Calculated properties

| compound | symmetry | case | functional | remark | result |
|---|---|---|---|---|---|
| Ni2GeSi | P21/m | (001) surface, 11.3 Å film | DFT (PBE) | - | density of states N(E) averaged over approximately E_F ± 0.2 eV 0.422 states/eV per atom |
| Y2AlSi2 | No. 71 | (100) surface plane, t_film = 6.1 Å | DFT (PBE) | doubtful | density of states N(E) averaged over approximately E_F ± 0.2 eV 0.692 states/eV per atom |
| SnBi | No. 64 | (001) surface plane, t_film = 6.5 Å | r2SCAN meta-GGA | doubtful | density of states N(E) averaged over approximately E_F ± 0.2 eV 0.305 states/eV per atom |
| fcc copper | - | (111) surface plane, t_film = 10.3 Å | r2SCAN meta-GGA | - | density of states N(E) averaged over approximately E_F ± 0.2 eV 0.302 states/eV per atom |
| HfMoN2 | No. 187 | (11-20) surface plane, t_film = 7.4 Å | DFT (PBE) | - | density of states N(E) averaged over approximately E_F ± 0.2 eV 0.669 states/eV per atom |
| PbGeCSi | P3m1 | (11-20) surface, 5.7 Å film | DFT (PBEsol) | - | density of states N(E) averaged over approximately E_F ± 0.2 eV 0.391 states/eV per atom |
| TiVSi4 | No. 13 | (010) surface plane, t_film = 16.9 Å | r2SCAN meta-GGA | - | density of states N(E) averaged over approximately E_F ± 0.2 eV 0.597 states/eV per atom |
| CoNiSi2 | No. 31 | - | DFT (PBEsol) | - | density of states N(E) averaged over approximately E_F ± 0.2 eV 0.338 states/eV per atom |
| Mo2Ni3P | No. 194 | (10-10) surface plane, t_film = 4.1 Å | DFT (PBEsol) | - | density of states N(E) averaged over approximately E_F ± 0.2 eV 1.233 states/eV per atom |
| RbAu4In2 | No. 140 | (101) surface plane, t_film = 12.1 Å | r2SCAN+SOC | doubtful | density of states N(E) averaged over approximately E_F ± 0.2 eV 0.304 states/eV per atom |
| TaSiAs | No. 129 | (100) surface plane, t_film = 5.2 Å | DFT-LDA | - | density of states N(E) averaged over approximately E_F ± 0.2 eV 0.797 states/eV per atom |
| La3ScGe3 | No. 187 | (11-20) surface plane, t_film = 7.0 Å | vdW-DF2 | - | density of states N(E) averaged over approximately E_F ± 0.2 eV 0.803 states/eV per atom |
| WGeSi | No. 63 | - | DFT (PBEsol) | - | density of states N(E) averaged over approximately E_F ± 0.2 eV 0.163 states/eV per atom |
| TiNbRu4Al2 | No. 166 | (10-10) surface plane, t_film = 6.2 Å | DFT (PBE) | - | density of states N(E) averaged over approximately E_F ± 0.2 eV 0.656 states/eV per atom |
| lanthanum hexaboride (LaB6) | No. 221 | (110) surface plane, t_film = 8.8 Å | DFT (PBE) | - | density of states N(E) averaged over approximately E_F ± 0.2 eV 0.310 states/eV per atom |
| orthorhombic lanthanum titanium trioxide | No. 62 | (001) surface plane, t_film = 8.3 Å | DFT (PBEsol) | - | density of states N(E) averaged over approximately E_F ± 0.2 eV 0.479 states/eV per atom |
| delafossite PtCoO2 | - | (11-20) surface plane, t_film = 4.3 Å | rev-vdW-DF2 | - | density of states N(E) averaged over approximately E_F ± 0.2 eV 0.880 states/eV per atom |
| Pd3P | - | (010)-cut slab, about 7 Å thick, with gold in place of the outermost palladium | DFT (PBEsol) | - | density of states N(E) averaged over approximately E_F ± 0.2 eV 0.377 states/eV per atom |
| CeCo2Si2 | No. 139 | - | r2SCAN+rVV10 | doubtful | density of states N(E) averaged over approximately E_F ± 0.2 eV 0.911 states/eV per atom |
| melonite (nickel ditelluride) | - | (10-10) surface plane, t_film = 16.6 Å | DFT (PBE) | - | density of states N(E) averaged over approximately E_F ± 0.2 eV 0.529 states/eV per atom |
| RuIr | No. 166 | - | DFT (PBEsol) | - | density of states N(E) averaged over approximately E_F ± 0.2 eV 0.879 states/eV per atom; avg. Fermi velocity v_F 7.093 10⁵ m/s |
| TiNbSi4 | No. 22 | - | r2SCAN+SOC | - | density of states N(E) averaged over approximately E_F ± 0.2 eV 0.240 states/eV per atom |
| LiCuSn2 | P-3m1 | (11-20) surface, 4.2 Å film | DFT (PBE) | doubtful | density of states N(E) averaged over approximately E_F ± 0.2 eV 0.242 states/eV per atom |
| Cu2TlTe2 | I4/mmm | (100) surface, 5.9 Å film | DFT (PBE) | - | density of states N(E) averaged over approximately E_F ± 0.2 eV 0.424 states/eV per atom |
| TiRuO4 | No. 65 | (010) surface plane, t_film = 13.3 Å | revPBE | - | density of states N(E) averaged over approximately E_F ± 0.2 eV 0.529 states/eV per atom; spin polarisation near the Fermi level -20.81 %; maximum spin magnetic moment on a single atom 1.196 μ_B |
| TiNbAl6 | C2/m | (010) surface, 5.8 Å film | DFT (PBE) | - | density of states N(E) averaged over approximately E_F ± 0.2 eV 0.804 states/eV per atom |
| aluminum diboride (AlB2) | No. 191 | (11-20) surface plane, t_film = 10.5 Å | DFT (PBEsol) | - | density of states N(E) averaged over approximately E_F ± 0.2 eV 0.168 states/eV per atom |
| SrZn2Sb2 | No. 164 | - | AM05 | doubtful | density of states N(E) averaged over approximately E_F ± 0.2 eV 0.028 states/eV per atom |
| VFe | - | (110)-cut slab, with a thickness of about 10 Å | DFT (PBE) | doubtful | density of states N(E) averaged over approximately E_F ± 0.2 eV 1.140 states/eV per atom; spin polarisation near the Fermi level 24.23 %; maximum spin magnetic moment on a single atom 1.194 μ_B |
| HfPtGe2 | Pmn21 | (100) surface, 7.6 Å film | DFT (PBE) | - | density of states N(E) averaged over approximately E_F ± 0.2 eV 0.556 states/eV per atom |
| CrB-type CaSi | Cmcm | (001) surface, 15.6 Å film | r2SCAN meta-GGA | - | density of states N(E) averaged over approximately E_F ± 0.2 eV 0.208 states/eV per atom |
| VFeBr6 | R3 | sheet, 2 layers | DFT-LDA | not the ground state | density of states N(E) averaged over approximately E_F ± 0.2 eV 1.492 states/eV per atom; spin polarisation near the Fermi level 5.97 %; maximum spin magnetic moment on a single atom 3.438 μ_B |